Computed values

* Al2CoNi (P4/mmm): r²SCAN Bader partial charge averaged over Co sites -2.12 e, Bader partial charge averaged over Ni sites -1.77 e, Bader partial charge averaged over Al sites 1.95 e
* Ca2ClN (R-3m): r²SCAN per-atom electron population of the occupied N(2p) states 4.9, barycentre of the filled part of the N 2p band referenced to the valence band edge E_v -0.40 eV, per-atom electron population of the occupied Cl(3p) states 5.8, barycentre of the filled part of the Cl 3p band referenced to the valence band edge E_v -4.71 eV
* AgAlCuMg (F-43m): r²SCAN Bader partial charge averaged over Mg sites 1.60 e, Bader partial charge averaged over Cu sites -0.98 e, Bader partial charge averaged over Ag sites -1.46 e, Bader partial charge averaged over Al sites 0.83 e
* CGa2V4 (Fd-3m): r²SCAN electric field gradient (EFG) V_zz at gallium nuclei 5.34 ×10²¹ V/m², asymmetry parameter η of the Ga EFG tensor 0.05, magnitude of C_Q(Ga) 22.1 MHz, maximum gallium nuclear quadrupole resonance (NQR) frequency 11.0 MHz, electric field gradient (EFG) V_zz at carbon nuclei -0.32 ×10²¹ V/m², asymmetry parameter η of the C EFG tensor 0.06
* C26H32Cl4N4O2Pt (P-1): r²SCAN+rVV10 energy separation ΔE to the next valence band 0.14 eV
* Cs2F6GdRb (P21/c): r²SCAN atomic volume 22.8 Å^3/atom
* In2Mg3Pd (Cmmm): r²SCAN Mg–Pd nearest-neighbor distance 2.78 Å, Mg–In nearest-neighbor distance 2.91 Å
* CoIn2 (P4/mmm): r²SCAN interband imaginary permittivity ε″ at 3 eV 17, interband imaginary permittivity ε″ at 5 eV 8.6